Simulation summary

compound	method	remark	minimum activation energy for surface diffusion by hopping [eV]
one Cu ad-atom on Cu(111) covered by 1.0 ML of pseudomorphic Rh	RPBE	not checked against measurements; the program warned about an electronic state; the added element's arrangement is assumed	0.078
single molybdenum adatom on Ru(0001) whose surface layer is a quarter Ta	RPBE	not checked against measurements; the added element's arrangement is assumed	1.356